Computed values

crystal, space group, system, theory, remark, result
Sr2YAgSe4, #10, -, HSE, -, formation enthalpy -1.79 eV atom⁻¹
KNaHg2Br6, #148, -, r2SCAN+SOC, doubtful, harmonic average of the effective mass of holes over crystal directions 1.435 mₑ
NbVMoSi2, #65, -, r2SCAN-L, -, electronic DOS in a window of about ±0.4 eV centered on the Fermi energy 0.711 states/eV per atom
HfSnO4, #13, "(010)-oriented surface, 11.5 Å film", LDA, -, electron affinity 4.64 eV
Mg2NiAg, #123, "(110)-oriented surface, 19.5 Å film", LDA, -, vacuum work function 4.19 eV
SbTe, #164, "Re at the Sb position (Re(Sb)) (site 2 of 3), 1 in 18", MACE-MPA-0 (machine-learned potential), doubtful: it includes the strain energy of another functional's geometry, substitution energy E_sub 1.52 eV
SrMg2CrN4, #31, "(110)-oriented surface, 8.8 Å film", GGA-PBEsol, -, theoretical E_gap 1.66 eV
ScAl5N6, #157, "(10-10)-oriented surface, 9.6 Å film", r2SCAN+D3(BJ), -, electron affinity 2.65 eV